When Ni (Fm-3m, no. 225) is calculated with AM05, the density of states within about 0.2 eV of the Fermi energy is 1.689 states/eV per atom, the mean Fermi speed is 2.852 10⁵ m/s, the DOS spin polarization near EF is -79.27 % and the highest spin moment of any atom is 0.601 μ_B. In experiments on Ni (Fm-3m), the ordered moment is 0.6 μB (fcc, for Ni, 0 K, neutron diffraction).